Mg6SeSTe4 [C2/m]
functional: PBEsol
transverse speed of sound in a polycrystal: 2.799 km/s
elastic Debye temperature: 323.1 K

Zr2TiO [C2/c]
functional: SevenNet-l3i5 (machine-learned potential)
transverse speed of sound in a polycrystal: 2.718 km/s
elastic Debye temperature: 354.9 K

La2YScO6 [P1]
functional: PBEsol
transverse speed of sound in a polycrystal: 3.024 km/s
elastic Debye temperature: 406.5 K

Zr3ScIn2Al2 [I4mm]
functional: PET-MAD-S 1.6 (machine-learned potential)
transverse speed of sound in a polycrystal: 2.867 km/s
elastic Debye temperature: 346.3 K

Mn3Co4Zn [R-3m]
functional: PBEsol
transverse speed of sound in a polycrystal: 3.358 km/s
elastic Debye temperature: 503.0 K

Cd3Hg3Se2Te4 [C222]
functional: PET-MAD-S 1.6+D3(BJ) (machine-learned potential)
transverse speed of sound in a polycrystal: 1.360 km/s
elastic Debye temperature: 142.8 K

Ge7C [Pm]
functional: HSE06
transverse speed of sound in a polycrystal: 3.397 km/s
elastic Debye temperature: 412.7 K

Mn2FeCoAl8 [I4/mmm]
functional: MACE-MPA-0 (machine-learned potential)
transverse speed of sound in a polycrystal: 4.303 km/s
elastic Debye temperature: 609.3 K

CsVOBrCl3 [P1]
functional: PBEsol
transverse speed of sound in a polycrystal: 1.091 km/s
elastic Debye temperature: 119.3 K

InGaAl6N8 [P3m1]
functional: PBEsol
transverse speed of sound in a polycrystal: 4.893 km/s
elastic Debye temperature: 725.5 K

ordered ZnTe0.25S0.75 [P63mc]
functional: PBEsol
transverse speed of sound in a polycrystal: 2.523 km/s
elastic Debye temperature: 303.5 K

Ni2SnGe3 [Pn-3m]
functional: MACE-MPA-0 (machine-learned potential)
transverse speed of sound in a polycrystal: 2.031 km/s
elastic Debye temperature: 263.6 K

K2YBiTe4 [P2/m]
functional: PBEsol
transverse speed of sound in a polycrystal: 1.791 km/s
elastic Debye temperature: 180.7 K

KRb2Cu3AsP [R3m]
functional: PET-MAD-S 1.6 (machine-learned potential)
transverse speed of sound in a polycrystal: 1.770 km/s
elastic Debye temperature: 198.5 K

SnPbGeTe3 [Cc]
functional: PBEsol
transverse speed of sound in a polycrystal: 1.822 km/s
elastic Debye temperature: 192.5 K

Cs2PdSe2 [Immm]
functional: PBEsol
transverse speed of sound in a polycrystal: 1.398 km/s
elastic Debye temperature: 148.2 K

Ga3Al3P5As [P3m1]
functional: PBEsol
transverse speed of sound in a polycrystal: 3.653 km/s
elastic Debye temperature: 440.5 K

W8Al3B [P422]
functional: PET-OMat-S (machine-learned potential)
transverse speed of sound in a polycrystal: 2.702 km/s
elastic Debye temperature: 366.4 K

CdZnHg2SeTe3 [Cm]
functional: PET-OMAD-S (machine-learned potential)
transverse speed of sound in a polycrystal: 1.427 km/s
elastic Debye temperature: 151.7 K

Li6Cl2IBr3 [P1]
functional: PET-OMAD-S (machine-learned potential)
transverse speed of sound in a polycrystal: 1.494 km/s
elastic Debye temperature: 173.8 K

Au2HPS4 [P1]
functional: r2SCAN
transverse speed of sound in a polycrystal: 0.997 km/s
elastic Debye temperature: 113.6 K

Fr2Tl2IBr3 [Pm]
functional: PBEsol
transverse speed of sound in a polycrystal: 1.000 km/s
elastic Debye temperature: 94.97 K

Zn5NiV4O16 [C2/m]
functional: MACE-MPA-0 (machine-learned potential)
transverse speed of sound in a polycrystal: 2.971 km/s
elastic Debye temperature: 437.9 K

zircon ScVO4
functional: r2SCAN
transverse speed of sound in a polycrystal: 3.724 km/s
elastic Debye temperature: 547.9 K

ordered Ta0.5Nb0.5As [Pc]
functional: PBEsol
transverse speed of sound in a polycrystal: 3.191 km/s
elastic Debye temperature: 410.1 K

Ga2Al4PNAs4 [Cm]
functional: PET-OMAD-S (machine-learned potential)
transverse speed of sound in a polycrystal: 3.147 km/s
elastic Debye temperature: 385.0 K

MnIr8 [I4/mmm]
functional: PBEsol
transverse speed of sound in a polycrystal: 3.300 km/s
elastic Debye temperature: 454.3 K

ordered Cs0.75Rb0.25Br2 [Cm]
functional: PET-OMat-S+D3(BJ) (machine-learned potential)
transverse speed of sound in a polycrystal: 0.893 km/s
elastic Debye temperature: 84.37 K

Pb2HgSeS2 [C2/c]
functional: r2SCAN
transverse speed of sound in a polycrystal: 1.418 km/s
elastic Debye temperature: 157.3 K

BaCa2I2Br4 [C2]
functional: PET-MAD-S 1.6 (machine-learned potential)
transverse speed of sound in a polycrystal: 1.289 km/s
elastic Debye temperature: 127.0 K

Zn6S3TeSe2 [C2]
functional: PET-OMat-S (machine-learned potential)
transverse speed of sound in a polycrystal: 2.473 km/s
elastic Debye temperature: 289.7 K

Li3Ag2AuAt6 [P31m]
functional: PET-MAD-S 1.6 (machine-learned potential)
transverse speed of sound in a polycrystal: 0.596 km/s
elastic Debye temperature: 60.33 K